Calculated properties

Task: estimate the r²SCAN result for MoAl4C3 (R-3m).
Answer: net spin moment 0.00 μ_B/atom

Task: estimate the r²SCAN+rVV10 result for GeSi2Te5 (P-1).
Answer: E_form -0.01 eV/atom